First-principles data

At the PBE+D3(BJ) level, Nb$_3$Se$_5$S [Cm] shows an energy of mixing from NbSe2 and NbS2 in the R3m structure of -1.157 meV/atom.